Calculated properties

Within ωB97M-V//r2SCAN+rVV10, the reaction H* + H* → H2(g) (recombinative desorption; both atoms leave one Si atom) with both atoms from the first of two neighbouring top atoms that aren't dimerised (SiH-H and SiH-H) on H-passivated Si(001)-(2×1) (2.36 nm² cell) (remark: r2SCAN+rVV10 missed its lab check on barriers) is found to have an E_act of 2.05 eV and a reverse barrier from the adsorbed products of 0.00 eV.
The reaction Ru(C6H6)(chd·H)* + H2 → RuH(C6H6)(chd·H)* + H* (with that H on an atom that held the fragment) on methylated amorphous SiO2 (a model of SiOCH), with 2.8 Si-CH3 and 1.4 OH per nm², carrying the product of O-H* + Ru(C6H6)(chd) → O-Ru(C6H6)(chd·H)* (1.45 nm² cell) was studied in r2SCAN+rVV10 (remark: not checked against measurements; a lower path may exist; one patch of a glass that a learned potential made; the slab may have a lower form), where its Ea from the adsorbed state equals 1.29 eV and its transition-state energy relative to the separated reactants equals 1.23 eV.
The reaction N-H* + AlCl3 → N-AlCl2* + HCl on a-Si₃N₄ surface bearing 4.3 NH₂ groups and 4.3 NH groups per nm² (1.16 nm² cell) was studied in r2SCAN+rVV10 (remark: this method missed its lab check on barriers; its edge-sharing tetrahedra may be unusually reactive; one patch of a glass that a learned potential made; the slab has a lower form), where its Ea from the adsorbed state equals 1.10 eV and its transition-state energy relative to the separated reactants equals -1.43 eV.
Within r2SCAN+rVV10, the etch step H(g) → H (on its neighbour Ge), with the surface's Ge-Ge parted (the first reaction of H• near the Ge-Ge back bond of (*Ge)2(*SiH)GeH) on H-terminated Si₀.₅Ge₀.₅(100)-(2×1) surface with one H per dimer atom (1.22 nm² cell) (remark: this method missed its lab check on barriers; another bond may react more easily; no saddle was found; one random arrangement of the alloy; semilocal DFT tends to lower or remove radicals' barriers) is found to have an activation barrier from the start of the path of 0.00 eV.
The reaction O-H* + Ti(OiPr)4 → O-Ti(OiPr)3* + iPrOH (first ligand exchange) on hydroxylated bixbyite In₂O₃(111) (3.4 bridging OH nm⁻²) (1.78 nm² cell) was studied in HSE06-D3(BJ)//r2SCAN+rVV10 (remark: r2SCAN+rVV10 missed its lab check on barriers), where its activation barrier from the adsorbed state equals 0.41 eV, its transition-state energy relative to the separated reactants equals -2.00 eV, its reverse barrier from the adsorbed products equals 1.05 eV and its Ea,overall incl. desorption (largest energy increase from any state to a later one) equals 1.44 eV.
Within rev-vdW-DF2//r2SCAN+rVV10, the reaction WF6 → WF6* (between the inhibitors) at a full inhibitor layer of aniline (bound by aniline → C6H6N* + ½ H2; 4.5 per nm²), less one molecule per cell, on clean (100)-oriented TiN surface (1.78 nm² cell) (remark: not checked against measurements; the adsorbed precursor is ionized, so this holds only at about one per cell; the top may be a constrained point on the way into the layer) is found to have an Ea from the adsorbed state of 0.28 eV.
The reaction O-H* + O-Hf(NMe2)3* → (O)2Hf(NMe2)2* + HNMe2 (later ligand exchange; following O-H* + Hf(NMe2)4 → O-Hf(NMe2)3* + HNMe2; the grafted Hf is bonded to one O and one OH of the surface) on amorphous HfO₂ with an areal OH density of 6.7 groups/nm² (1.19 nm² cell) was studied in HSE06-D3(BJ)//r2SCAN+rVV10 (remark: r2SCAN+rVV10 missed its lab check on barriers; one patch of a glass that a learned potential made), where its E_act equals 0.01 eV, its reverse barrier from the adsorbed products equals 0.75 eV and its Ea,overall incl. desorption (largest energy increase from any state to a later one) equals 0.59 eV.
The etch step HBr(g) → Br (on 1 Ti) + H (on 1 Si and 1 Ti) (HBr breaking its H-Br bond) on bare C54-TiSi2(001) (1.57 nm² cell) was studied in r2SCAN+rVV10 (remark: not checked against measurements; no saddle was found; the surface is metastable, as it has a lower form), where its activation barrier from the start of the path equals 0.00 eV.
Within optB88-vdW//r2SCAN+rVV10, the reaction toluidine → C7H8N* + H* (by N-H scission; toluidine = p-toluidine) on bare tungsten(110) (1.13 nm² cell) (remark: r2SCAN+rVV10 missed its lab check on barriers) is found to have an Ea from the adsorbed state of 0.88 eV and a transition-state energy relative to the separated reactants of -2.12 eV.
The reaction SiH2* → SiH* + H* (decomposition of an adsorbed fragment; the group's H moves to a surface Ge atom that is bonded to its site) bridging neighbouring atoms of two dimers in one row (Ge and Ge) on otherwise clean Ge (001)-2×1 surface with +1.5% in-plane lattice strain (2.64 nm² cell) was studied in r2SCAN+rVV10 (remark: this method missed its lab check on barriers; a state with two lone dangling bonds may have a lower, spin-polarized form), where its E_act equals 1.03 eV and its reverse reaction barrier equals 0.72 eV.